DFT results

PBE0-D3(BJ) predicts that gaseous SeMeEt has a shortest Se-C distance (centre to ligand) of 1.941 Å, a longest Se-C distance (centre to ligand) of 1.951 Å, an intrinsic atomic orbital charge on the central Se of 0.13 e and a Bader charge on the central Se of 0.16 e.